Boltzmann equation in PET-OMat, on a structure that the potential relaxed and DFT didn't predicts that Ba2SrY2Cu2PtO10 [C2/m] (temperature: 300) (remark: without scattering by spins) has an average κL at room temperature (MLIP, BTE) of 2.51 W/(m·K), a lattice thermal conductivity along the most conductive direction at room temperature from the Boltzmann transport equation with a machine-learned potential of 2.94 W/(m·K), a phonon thermal conductivity κph in the direction where it is lowest, from the Boltzmann equation with an ML potential at room temperature of 1.82 W/(m·K), a lattice thermal conductivity anisotropy ratio κ_max/κ_min at room temperature (BTE, machine-learned potential) of 1.62, an average lattice thermal conductivity without isotope scattering at room temperature from the Boltzmann transport equation with a machine-learned interatomic potential of 2.52 W/(m·K) and an a-axis lattice thermal conductivity at room temperature (BTE, machine-learned potential) of 2.48 W/(m·K).